1. perovskite CaTiO$_{3}$ with 1 V_Ca + 1 V_O per 8 f.u., most favorable arrangement found, cell and ions relaxed, space group Pm, pseudo-cubic axes with a ≤ b ≤ c, monodomain fixed-strain response at 0 K: LDA (remark: the same calculation in r2SCAN+rVV10 missed its lab check; functionals give different space groups; the cell is polar, so this may be a frozen ferroelectric's response; r2SCAN+rVV10 overestimates undoped CaTiO3's permittivity) relative permittivity ε$_{r}$ in the c direction from the D–E chord between ±1 MV/cm 119, change in c-axis polarization from 0 to 1 MV/cm 10.48 μC/cm², stored energy density U under an electric field of 1 MV/cm along c 3.99 J/cm³
2. anatase-type TiO$_{2}$ with Ti-site co-doping by 1 Sc and 1 Sb per 8 formula units, energetically preferred among the configurations studied, no residual stress, space group No. 8 (Cm), a ≤ b (ideal anatase host axes), monodomain at 0 K with strain held fixed: PBEsol (remark: the same calculation in r2SCAN+rVV10 missed its lab check; the cell is polar, so this may be a frozen ferroelectric's response) dielectric constant along a between fields of ±1 MV/cm 82.9, induced polarization along the a axis at E = 1 MV/cm 7.25 μC/cm², stored energy density at 1 MV/cm along a 2.37 J/cm³
3. TiO$_{2}$:Ga (rutile, 2 Ga_Ti + 1 V_O in 8 f.u.), lowest-energy configuration found, (101) film epitaxially strained to SnO$_{2}$, space group P1, ideal rutile axes, single domain at 0 K and constant strain: r2SCAN+rVV10 with PBEsol's Born charges and ε∞ (remark: this method missed its lab check; for one orientation of the dopants; the cell is polar, so this may be a frozen ferroelectric's response; undoped rutile TiO2 comes out much too soft) large-signal out-of-plane permittivity over ±1 MV/cm 65.7, out-of-plane induced polarization at 1 MV/cm (stiffer sense) 4.63 μC/cm², energy stored per unit volume at a through-thickness field of 1 MV/cm of the stiffer polarity 2.27 J/cm³
4. perovskite BaTiO3 with 1 Ge for Ti in 8 formula units, stress-free, space group R3m, pseudocubic axes a ≤ b ≤ c, single domain at 0 K and fixed strain: r2SCAN+rVV10 with PBEsol's Born charges and ε∞ (remark: this method missed its lab check; seems to include a switch that may be irreversible; the cell is polar, so this may be a frozen ferroelectric's response) relative permittivity ε$_{r}$ in the c direction from the D–E chord between ±1 MV/cm 242, induced dipole moment per unit volume at 1 MV/cm along +c or −c, whichever is dielectrically stiffer 4.77 μC/cm², stored energy density at 1 MV/cm along c (stiffer field polarity) 2.23 J/cm³, P$_{ind}$ (1 MV/cm, c axis, softer polarity) 37.95 μC/cm², capacitive energy density at a c-axis field of 1 MV/cm (dielectrically softer polarity) 3.59 J/cm³
5. anatase polymorph of TiO$_{2}$ with 2 O-site vacancies and substitution of 4 Ti by Y per 8 formula units, most stable configuration found, cell and ions fully relaxed, C2/c symmetry, ideal anatase axes (a ≤ b), single-domain response at fixed strain, T = 0 K: LDA (remark: the same calculation in r2SCAN+rVV10 missed its lab check; the anatase cell is probably only metastable; the anatase cell is partly reconstructed) differential permittivity along b averaged over fields from −1 to +1 MV/cm 19.8, P(1 MV/cm) − P(0) along b 1.66 μC/cm², dielectric energy density at an applied field of 1 MV/cm in the b direction 0.83 J/cm³
6. H-doped perovskite SrTiO$_{3}$ (2 interstitial H, 1 Sr-site vacancy in 4 formula units), minimum-energy arrangement among those tried, cell and ions relaxed to zero stress, Cm, pseudocubic directions a ≤ b ≤ c, single-domain state, fixed cell, 0 K: PBEsol (remark: the same calculation in r2SCAN+rVV10 missed its lab check; seems to include a switch that may be irreversible; the cell is polar, so this may be a frozen ferroelectric's response; omits the quantum motion that keeps real SrTiO3 non-polar) differential permittivity along b averaged over fields from −1 to +1 MV/cm 259, induced polarization along b at 1 MV/cm (stiffer sense) 5.66 μC/cm², dielectric energy density at 1 MV/cm applied in the less easily polarised sense of the b axis 2.57 J/cm³, field-induced polarization at 1 MV/cm along b in the softer sense 40.03 μC/cm², dielectric energy density at 1 MV/cm applied in the more easily polarised sense of the b axis 3.30 J/cm³
7. rutile-type TiO$_{2}$ with 2 Ga on the Ti sublattice and 2 Cl on the O sublattice per 8-formula-unit cell, lowest-energy ordering found, stress-free Cm structure, ideal rutile setting with a ≤ b, clamped single-domain response at 0 K: PBEsol (remark: the same calculation in r2SCAN+rVV10 missed its lab check; the cell is polar, so this may be a frozen ferroelectric's response; undoped rutile TiO2 comes out much too soft) relative permittivity ε$_{r}$ in the c direction from the D–E chord between ±1 MV/cm 44.7, induced dipole moment per unit volume at 1 MV/cm along +c or −c, whichever is dielectrically stiffer 3.87 μC/cm², stored energy density at 1 MV/cm along c (stiffer field polarity) 1.93 J/cm³, P$_{ind}$ (1 MV/cm, c axis, softer polarity) 3.88 μC/cm², capacitive energy density at a c-axis field of 1 MV/cm (dielectrically softer polarity) 1.93 J/cm³
8. perovskite phase of SrTiO$_{3}$, film orientation: (111), biaxial strain: -1%, SG: P$\bar{1}$, axes: pseudocubic a ≤ b ≤ c, T: 0 K, single domain, constant strain: LDA (remark: the same calculation in r2SCAN+rVV10 missed its lab check; functionals disagree on whether it's polar; the soft mode is very sensitive to the pseudopotentials; omits the quantum motion that keeps real SrTiO3 non-polar) large-signal out-of-plane permittivity over ±1 MV/cm 199, through-thickness polarization induced by a 1 MV/cm field 17.57 μC/cm², electrostatic energy density stored at 1 MV/cm along the film normal 7.10 J/cm³
9. rutile-type TiO$_{2}$ with 2 Hf substituted for Ti per 8 formula units, one quasi-random cell, stress-free, space group P1, the ideal rutile cell's axes a ≤ b, single domain at 0 K and fixed strain: LDA (remark: the same calculation in r2SCAN+rVV10 missed its lab check; the cell is polar, so this may be a frozen ferroelectric's response; undoped rutile TiO2 comes out much too soft) relative permittivity ε$_{r}$ in the c direction from the D–E chord between ±1 MV/cm 105, induced dipole moment per unit volume at 1 MV/cm along +c or −c, whichever is dielectrically stiffer 8.84 μC/cm², stored energy density at 1 MV/cm along c (stiffer field polarity) 4.39 J/cm³, P$_{ind}$ (1 MV/cm, c axis, softer polarity) 9.53 μC/cm², capacitive energy density at a c-axis field of 1 MV/cm (dielectrically softer polarity) 4.85 J/cm³
10. TiO$_{2}$:Al (rutile, 2 Al_Ti + 1 V_O in 16 f.u.), lowest arrangement found, (110) film strained 50% of the way to the lattice of RuO2, space group Cm, the ideal rutile cell's axes a ≤ b, single domain at 0 K and fixed strain: LDA (remark: the same calculation in r2SCAN+rVV10 missed its lab check; the rutile cell can't hold a distortion that may lower it; for one orientation of the dopants; the cell is polar, so this may be a frozen ferroelectric's response; undoped rutile TiO2 comes out much too soft) large-signal out-of-plane permittivity over ±1 MV/cm 89.0, out-of-plane induced polarization at 1 MV/cm (stiffer sense) 7.50 μC/cm², energy stored per unit volume at a through-thickness field of 1 MV/cm of the stiffer polarity 3.71 J/cm³
11. perovskite SrZrO3, (111) film at +2% biaxial strain, space group P21/c, pseudocubic axes a ≤ b ≤ c, single domain at 0 K and fixed strain: PBEsol (remark: not checked against measurements) large-signal out-of-plane permittivity over ±1 MV/cm 38.4, through-thickness polarization induced by a 1 MV/cm field 3.31 μC/cm², electrostatic energy density stored at 1 MV/cm along the film normal 1.66 J/cm³
12. perovskite SrTiO$_{3}$:Zr (1 Zr_Ti per 4 f.u.), (111) film at -2% biaxial strain, space group P1, pseudocubic axes a ≤ b ≤ c, single domain at 0 K and fixed strain: r2SCAN+rVV10 with PBEsol's Born charges and ε∞ (remark: this method missed its lab check; for one orientation of the dopants; seems to include a switch that may be irreversible; the cell is polar, so this may be a frozen ferroelectric's response; omits the quantum motion that keeps real SrTiO3 non-polar) large-signal out-of-plane permittivity over ±1 MV/cm 207, out-of-plane induced polarization at 1 MV/cm (stiffer sense) 8.83 μC/cm², energy stored per unit volume at a through-thickness field of 1 MV/cm of the stiffer polarity 3.56 J/cm³
13. Ruddlesden-Popper phase Sr$_{4}$Ti$_{3}$O$_{10}$ with 1 Sn substituted for Ti in a cell of 2 formula units, stress-free, space group C2/m, the ideal Ruddlesden-Popper cell's axes a ≤ b, single domain at 0 K and fixed strain: LDA (remark: the same calculation in r2SCAN+rVV10 missed its lab check) dielectric constant along a between fields of ±1 MV/cm 83.7, induced polarization along the a axis at E = 1 MV/cm 7.32 μC/cm², stored energy density at 1 MV/cm along a 3.50 J/cm³
14. perovskite cell of 8 SrHfO$_{3}$ units with co-substitution of 1 Hf by Sc and 1 O by F, most stable configuration found, fully relaxed, P1 symmetry, pseudocubic a ≤ b ≤ c, clamped single-domain values at 0 K: PBEsol (remark: not checked against measurements) differential permittivity along b averaged over fields from −1 to +1 MV/cm 29.2, induced polarization along b at 1 MV/cm (stiffer sense) 2.50 μC/cm², dielectric energy density at 1 MV/cm applied in the less easily polarised sense of the b axis 1.24 J/cm³, field-induced polarization at 1 MV/cm along b in the softer sense 2.50 μC/cm², dielectric energy density at 1 MV/cm applied in the more easily polarised sense of the b axis 1.25 J/cm³
15. perovskite phase of CaTiO$_{3}$, (001) film biaxially strained by +1%, space group P1, axes a$_{pc}$ ≤ b$_{pc}$, single-domain state at 0 K, mechanically clamped: PBEsol (remark: the same calculation in r2SCAN+rVV10 missed its lab check; functionals disagree on how polar it is; the cell is polar, so this may be a frozen ferroelectric's response; r2SCAN+rVV10 overestimates undoped CaTiO3's permittivity) large-signal out-of-plane permittivity over ±1 MV/cm 140, out-of-plane induced polarization at 1 MV/cm (stiffer sense) 11.64 μC/cm², energy stored per unit volume at a through-thickness field of 1 MV/cm of the stiffer polarity 5.23 J/cm³
16. SrTiO$_{3}$/SrHfO$_{3}$ superlattice (perovskite structure, (001) orientation), 1 and 1 cation planes in turn, stress-free, space group Pc, pseudocubic axes a ≤ b, single domain at 0 K and fixed strain: r2SCAN+rVV10 with PBEsol's Born charges and ε∞ (remark: this method missed its lab check; the cell is polar, so this may be a frozen ferroelectric's response; its symmetry isn't settled; omits the quantum motion that keeps real SrTiO3 non-polar) mean out-of-plane relative permittivity over a field sweep of ±1 MV cm⁻¹ 43.1, polarization induced by 1 MV/cm (normal to the layers, in the stiffer sense) 3.69 μC/cm², energy density stored at 1 MV/cm (normal to the layers, in the stiffer sense) 1.85 J/cm³, polarization induced by 1 MV/cm (normal to the layers, in the softer sense) 3.77 μC/cm², energy density stored at 1 MV/cm (normal to the layers, in the softer sense) 1.88 J/cm³
17. anatase TiO2 with 1 Al for Ti and 1 Sb for Ti in 8 formula units, lowest arrangement found, stress-free, space group P-42m, the ideal anatase cell's axes a ≤ b, single domain at 0 K and fixed strain: r2SCAN+rVV10 with PBEsol's Born charges and ε∞ (remark: this method missed its lab check) differential permittivity along b averaged over fields from −1 to +1 MV/cm 37.3, P(1 MV/cm) − P(0) along b 3.22 μC/cm², dielectric energy density at an applied field of 1 MV/cm in the b direction 1.60 J/cm³
18. anatase TiO$_{2}$ co-doped with 1 Bi on Ti and 1 F on O sites per 8 formula units, most stable of the configurations tested, unstressed P1 structure, axes as in ideal anatase with a ≤ b, single-domain constant-strain values at 0 K: PBEsol (remark: the same calculation in r2SCAN+rVV10 missed its lab check; functionals give different space groups; seems to include a switch that may be irreversible; the cell is polar, so this may be a frozen ferroelectric's response) differential permittivity along b averaged over fields from −1 to +1 MV/cm 127, induced polarization along b at 1 MV/cm (stiffer sense) 7.57 μC/cm², dielectric energy density at 1 MV/cm applied in the less easily polarised sense of the b axis 3.43 J/cm³, field-induced polarization at 1 MV/cm along b in the softer sense 14.81 μC/cm², dielectric energy density at 1 MV/cm applied in the more easily polarised sense of the b axis 3.79 J/cm³
19. perovskite SrTiO$_{3}$ supercell of 8 formula units with 1 Sr replaced by Bi and another 1 by Li, lowest arrangement found, stress-free, space group Pmm2, pseudocubic axes a ≤ b ≤ c, single domain at 0 K and fixed strain: LDA (remark: the same calculation in r2SCAN+rVV10 missed its lab check; the cell is polar, so this may be a frozen ferroelectric's response; its symmetry isn't settled; omits the quantum motion that keeps real SrTiO3 non-polar) differential permittivity along b averaged over fields from −1 to +1 MV/cm 115, P(1 MV/cm) − P(0) along b 10.12 μC/cm², dielectric energy density at an applied field of 1 MV/cm in the b direction 5.12 J/cm³
20. Ruddlesden-Popper phase Sr$_{2}$TiO$_{4}$ with 4 Pb substituted for Sr in a cell of 4 formula units, lowest arrangement found, stress-free, space group P21/m, the ideal Ruddlesden-Popper cell's axes a ≤ b, single domain at 0 K and fixed strain: PBEsol (remark: the same calculation in r2SCAN+rVV10 missed its lab check) dielectric constant along a between fields of ±1 MV/cm 59.7, induced polarization along the a axis at E = 1 MV/cm 5.20 μC/cm², stored energy density at 1 MV/cm along a 2.57 J/cm³
21. rutile-type TiO$_{2}$ with 1 Lu on the Ti sublattice and 1 F on the O sublattice per 8-formula-unit cell, single-domain Imm2 phase, lowest-energy configuration sampled, clamped at its stress-free lattice, 0 K, parent rutile axes ordered a ≤ b: PBEsol (remark: the same calculation in r2SCAN+rVV10 missed its lab check; undoped rutile TiO2 comes out much too soft) differential permittivity along b averaged over fields from −1 to +1 MV/cm 97.4, induced polarization along b at 1 MV/cm (stiffer sense) 8.29 μC/cm², dielectric energy density at 1 MV/cm applied in the less easily polarised sense of the b axis 4.04 J/cm³, field-induced polarization at 1 MV/cm along b in the softer sense 8.78 μC/cm², dielectric energy density at 1 MV/cm applied in the more easily polarised sense of the b axis 4.35 J/cm³
22. perovskite SrTiO$_{3}$ with 2 substitutional Y_Sr and 1 V_Sr in 4 formula units, most favorable arrangement found, cell and ions relaxed, space group Pm, pseudo-cubic axes with a ≤ b ≤ c, monodomain fixed-strain response at 0 K: PBEsol (remark: the same calculation in r2SCAN+rVV10 missed its lab check; the cell is polar, so this may be a frozen ferroelectric's response; omits the quantum motion that keeps real SrTiO3 non-polar) relative permittivity ε$_{r}$ in the c direction from the D–E chord between ±1 MV/cm 82.8, change in c-axis polarization from 0 to 1 MV/cm 7.24 μC/cm², stored energy density U under an electric field of 1 MV/cm along c 3.50 J/cm³
23. perovskite SrTiO$_{3}$:Ba (1 Ba_Sr per 4 f.u.), (110) film clamped to the lattice of SrRuO3, space group Pmm2, pseudocubic axes a ≤ b, single domain at 0 K and fixed strain: LDA (remark: the same calculation in r2SCAN+rVV10 missed its lab check; functionals give different space groups; for one orientation of the dopants; seems to include a switch that may be irreversible; the cell is polar, so this may be a frozen ferroelectric's response; omits the quantum motion that keeps real SrTiO3 non-polar) large-signal out-of-plane permittivity over ±1 MV/cm 286, out-of-plane induced polarization at 1 MV/cm (stiffer sense) 11.74 μC/cm², energy stored per unit volume at a through-thickness field of 1 MV/cm of the stiffer polarity 4.80 J/cm³
24. rutile-type TiO$_{2}$ with 1 Al on the Ti sublattice and 1 F on the O sublattice per 8-formula-unit cell, most stable structure found, P1 symmetry, monodomain (110) film epitaxially constrained to MoO$_{2}$, axes referred to ideal rutile with a ≤ b, evaluated at fixed strain and 0 K: r2SCAN+rVV10 with PBEsol's Born charges and ε∞ (remark: this method missed its lab check; the cell is polar, so this may be a frozen ferroelectric's response; undoped rutile TiO2 comes out much too soft) large-signal out-of-plane permittivity over ±1 MV/cm 47.2, out-of-plane induced polarization at 1 MV/cm (stiffer sense) 3.91 μC/cm², energy stored per unit volume at a through-thickness field of 1 MV/cm of the stiffer polarity 1.92 J/cm³
25. perovskite SrTiO3 with 1 Al for Ti and 1 interstitial H in 8 formula units, lowest arrangement found, stress-free, space group P1, pseudocubic axes a ≤ b ≤ c, single domain at 0 K and fixed strain: PBEsol (remark: the same calculation in r2SCAN+rVV10 missed its lab check; the cell is polar, so this may be a frozen ferroelectric's response; omits the quantum motion that keeps real SrTiO3 non-polar) relative permittivity ε$_{r}$ in the c direction from the D–E chord between ±1 MV/cm 171, induced dipole moment per unit volume at 1 MV/cm along +c or −c, whichever is dielectrically stiffer 13.31 μC/cm², stored energy density at 1 MV/cm along c (stiffer field polarity) 4.84 J/cm³, P$_{ind}$ (1 MV/cm, c axis, softer polarity) 16.88 μC/cm², capacitive energy density at a c-axis field of 1 MV/cm (dielectrically softer polarity) 5.14 J/cm³
26. anatase (TiO$_{2}$)_8 containing 4 substitutional Sn at Ti positions, single SQS, zero stress, space group P2221, ideal anatase axes with a ≤ b, single domain at 0 K and constant strain: r2SCAN+rVV10 with PBEsol's Born charges and ε∞ (remark: this method missed its lab check) differential permittivity along b averaged over fields from −1 to +1 MV/cm 50.5, P(1 MV/cm) − P(0) along b 4.38 μC/cm², dielectric energy density at an applied field of 1 MV/cm in the b direction 1.95 J/cm³
27. rutile TiO$_{2}$ with 1 Y_Ti and 1 H_i per 16-f.u. cell, energetically most favorable arrangement found, no external stress, P1 space group, axes of the rutile parent cell with a ≤ b, single-domain fixed-cell response at 0 K: PBEsol (remark: the same calculation in r2SCAN+rVV10 missed its lab check; the rutile cell can't hold a distortion that may lower it; seems to include a switch that may be irreversible; the cell is polar, so this may be a frozen ferroelectric's response; undoped rutile TiO2 comes out much too soft) relative permittivity ε$_{r}$ in the c direction from the D–E chord between ±1 MV/cm 340, induced dipole moment per unit volume at 1 MV/cm along +c or −c, whichever is dielectrically stiffer 17.81 μC/cm², stored energy density at 1 MV/cm along c (stiffer field polarity) 7.50 J/cm³, P$_{ind}$ (1 MV/cm, c axis, softer polarity) 42.23 μC/cm², capacitive energy density at a c-axis field of 1 MV/cm (dielectrically softer polarity) 15.19 J/cm³
28. perovskite SrTiO$_{3}$:Ba (1 Ba_Sr per 4 f.u.), (001) film at -3% biaxial strain, space group Cmm2, pseudocubic axes a ≤ b, single domain at 0 K and fixed strain: r2SCAN+rVV10 with PBEsol's Born charges and ε∞ (remark: this method missed its lab check; for one orientation of the dopants; the cell is polar, so this may be a frozen ferroelectric's response; omits the quantum motion that keeps real SrTiO3 non-polar) large-signal out-of-plane permittivity over ±1 MV/cm 34.7, out-of-plane induced polarization at 1 MV/cm (stiffer sense) 2.98 μC/cm², energy stored per unit volume at a through-thickness field of 1 MV/cm of the stiffer polarity 1.47 J/cm³
29. periodic stack of TiO$_{2}$ and SnO$_{2}$ (110) layers sharing one rutile lattice, 3 and 1 cation planes in turn, stress-free, space group P1, the ideal rutile cell's axes a ≤ b, single domain at 0 K and fixed strain: r2SCAN+rVV10 with PBEsol's Born charges and ε∞ (remark: this method missed its lab check; the rutile cell can't hold a distortion that may lower it; the cell is polar, so this may be a frozen ferroelectric's response; undoped rutile TiO2 comes out much too soft) mean out-of-plane relative permittivity over a field sweep of ±1 MV cm⁻¹ 43.6, polarization induced by 1 MV/cm (normal to the layers, in the stiffer sense) 3.76 μC/cm², energy density stored at 1 MV/cm (normal to the layers, in the stiffer sense) 1.86 J/cm³, polarization induced by 1 MV/cm (normal to the layers, in the softer sense) 3.77 μC/cm², energy density stored at 1 MV/cm (normal to the layers, in the softer sense) 1.89 J/cm³
30. anatase TiO$_{2}$ co-doped with 1 P on Ti and 1 N on O sites per 8 formula units, most stable of the configurations tested, unstressed P1 structure, axes as in ideal anatase with a ≤ b, single-domain constant-strain values at 0 K: LDA (remark: the same calculation in r2SCAN+rVV10 missed its lab check; the cell is polar, so this may be a frozen ferroelectric's response) differential permittivity along b averaged over fields from −1 to +1 MV/cm 48.6, induced polarization along b at 1 MV/cm (stiffer sense) 3.99 μC/cm², dielectric energy density at 1 MV/cm applied in the less easily polarised sense of the b axis 1.92 J/cm³, field-induced polarization at 1 MV/cm along b in the softer sense 4.43 μC/cm², dielectric energy density at 1 MV/cm applied in the more easily polarised sense of the b axis 2.19 J/cm³
31. perovskite BaTiO$_{3}$:Hf (2 Hf_Ti per 8 f.u.), one quasi-random cell, stress-free, space group Cm, pseudocubic axes a ≤ b ≤ c, single domain at 0 K and fixed strain: LDA (remark: the same calculation in r2SCAN+rVV10 missed its lab check; seems to include a switch that may be irreversible; the cell is polar, so this may be a frozen ferroelectric's response) differential permittivity along b averaged over fields from −1 to +1 MV/cm 169, induced polarization along b at 1 MV/cm (stiffer sense) 4.48 μC/cm², dielectric energy density at 1 MV/cm applied in the less easily polarised sense of the b axis 2.13 J/cm³, field-induced polarization at 1 MV/cm along b in the softer sense 25.21 μC/cm², dielectric energy density at 1 MV/cm applied in the more easily polarised sense of the b axis 2.99 J/cm³
32. perovskite phase of SrSnO$_{3}$, single-domain P$\bar{1}$ film, (110) orientation, biaxial strain of 0%, a ≤ b in pseudocubic notation, fixed cell at 0 K: PBEsol (remark: not checked against measurements; functionals give different space groups) large-signal out-of-plane permittivity over ±1 MV/cm 17.4, through-thickness polarization induced by a 1 MV/cm field 1.45 μC/cm², electrostatic energy density stored at 1 MV/cm along the film normal 0.72 J/cm³